Calculated properties

Vanadium replacing In in bixbyite In₂O₃ (charge +1, spin 1/2, on the In site with 6 O at a mean 2.19 Å, about C2 symmetry, nucleus: In with 6 O at 2.17 to 2.27 Å, 3.78 Å from the atom with the most spin, mean of 2 alike) was studied in HSE06, where its quadrupole coupling eQVzz/h of ¹¹⁵In equals 162 MHz, its field-gradient asymmetry η equals 0.48 and its net spin on the atom (in its Voronoi cell) equals 0.000 electrons.